With PBE, we obtain for Ir₅Sn₇ (space group I4mm) (under biaxial strain of -4.5% in the (001) plane) a strain normal to the (001) plane of 3.689 %.

Calculations on Cs₂AuF₄ (space group I4/mmm) (under biaxial strain of +2.4% in the (001) plane) with PBEsol yield a strain normal to the (001) plane of -1.478 %.

With PBEsol, we obtain for RbMg2AsSe (space group I-4m2) (-0.5% biaxial strain in the (001) plane) a strain normal to the (001) plane of 0.242 %.

Calculations on HZO (HfZrO₄) (space group P4̄m2) (under biaxial strain of +2% in the (001) plane) with PBE yield a strain normal to the (001) plane of -0.725 %.